At the PBEsol on HSE06 geometries level, Si_Al-V_N in wurtzite AlN [P6_3mc] (charge -1, spin 1/2, about Cs symmetry, nucleus: Al with 4 N at 1.86 to 1.90 Å, 5.24 Å from the atom with the most spin, mean of 2 alike) (remark: the isotropic part lacks core polarization) shows a ²⁷Al Fermi contact coupling A_iso of 32.3 MHz and a ²⁷Al anisotropic hyperfine constant b (A∥ = a + 2b) of 1.74 MHz.

According to r²SCAN on HSE06 geometries, Al on Hf's site next to Al on Zr's site in HfZrO4 [Pc] (polar orthorhombic phase, Hf and Zr in alternate (001) planes, charge -1, spin 1/2, about C1 symmetry, nucleus: Al with 6 O at 1.90 to 2.16 Å, part of the defect, 4.28 Å from the atom with the most spin) (remark: this charge is never the stable one; the isotropic part lacks core polarization) has a ²⁷Al Fermi contact coupling A_iso of -0.17 MHz and a ²⁷Al anisotropic hyperfine constant b (A∥ = a + 2b) of 0.21 MHz.

According to PBEsol on HSE06 geometries, Zr_Al-H_i in α-Al2O3 (charge -2, spin 1, about C3 symmetry, nucleus: Al with 6 O at 1.81 to 1.99 Å, 3.64 Å from the atom with the most spin, mean of 3 alike) (remark: not a gapped ground state in this method; the isotropic part lacks core polarization) has a ²⁷Al Fermi contact coupling A_iso of 14.6 MHz and a ²⁷Al anisotropic hyperfine constant b (A∥ = a + 2b) of 0.51 MHz.

At the PBEsol on HSE06 geometries level, Al_Zr-F_i in monoclinic ZrO2 (charge -1, spin 1/2, about C1 symmetry, nucleus: Al with 5 O at 1.83 to 2.14 Å, part of the defect, 3.62 Å from the atom with the most spin) (remark: this charge is never the stable one; the isotropic part lacks core polarization) shows a ²⁷Al Fermi contact coupling A_iso of -0.29 MHz and a ²⁷Al anisotropic hyperfine constant b (A∥ = a + 2b) of 0.28 MHz.

At the DD-PBE0 on HSE06 geometries level, Al_Mg-N_O in MgO [Fm-3m] (charge +1, spin 1/2, about C2v symmetry, nucleus: Al with 5 O at 1.95 to 1.99 Å and 1 N at 1.98 Å, part of the defect, 1.98 Å from the atom with the most spin) (remark: the isotropic part lacks core polarization) shows a ²⁷Al Fermi contact coupling A_iso of -26.8 MHz and a ²⁷Al anisotropic hyperfine constant b (A∥ = a + 2b) of 0.62 MHz.

According to r²SCAN on HSE06 geometries, Al on Si's site next to interstitial H in ZrSiO4 [I41/amd] (charge -1, spin 1/2, about C1 symmetry, nucleus: Al with 4 O at 1.71 to 1.78 Å, part of the defect, 3.86 Å from the atom with the most spin) (remark: this charge is never the stable one; the isotropic part lacks core polarization) has a ²⁷Al Fermi contact coupling A_iso of 2.71 MHz and a ²⁷Al anisotropic hyperfine constant b (A∥ = a + 2b) of 0.40 MHz.